First-principles data

Formula; Symmetry; Theory; Result
Pt₄La₄Sr; I4/m, no. 87; r2SCAN; worst-axis resistivity scaling figure of merit ρ_0 × λ 33.1 ×10⁻¹⁶ Ω m²
Fr2TlBiI6; Fm-3m; r²SCAN+SOC; "valence-band spin-splitting energy 0.00 meV; coefficient α of the SOC-induced valence-band spin splitting 0.00 eV Å; conduction-band spin splitting 0.00 meV; conduction band spin splitting parameter α_c 0.00 eV Å"
Pt₂NiMo; Pmmm, no. 47; r2SCAN; Fermi-level density of states 0.73 per eV per atom
TcReTa₆; I4/mmm, no. 139; r2SCAN; "interband imaginary permittivity ε″ at 0.5 eV 23; interband imaginary permittivity ε″ at 0.75 eV 18; interband imaginary permittivity ε″ at 1 eV 18; interband imaginary permittivity ε″ at 1.25 eV 22; interband imaginary permittivity ε″ at 1.5 eV 22; interband imaginary permittivity ε″ at 2 eV 20"
Al₃Pd₅; Pbam, no. 55; r2SCAN; "Pd 4d projected DOS at the Fermi level (states/eV per Pd atom) 0.27; Al 3p projected DOS at the Fermi level (states/eV per Al atom) 0.36"
Bi₂CmO₄At; P4/mmm, no. 123; r2SCAN; "size of the O NMR quadrupolar coupling C_Q 4.37 MHz; highest zero-field quadrupole resonance frequency of the O nuclei 1.20 MHz; principal component of the electric field gradient at the astatine site 26.8 ×10²¹ V/m²; At-site field-gradient asymmetry parameter 0.00"
CaRh2Ga2B; P4/mmm; r2SCAN; "size of the B NMR quadrupolar coupling C_Q 1.78 MHz; highest zero-field quadrupole resonance frequency of the B nuclei 0.892 MHz"
AuHo; Cmcm, no. 63; r2SCAN; "elastic tensor component C44 33.9 GPa; elastic tensor component C55 51.0 GPa; elastic tensor component C66 1.4 GPa"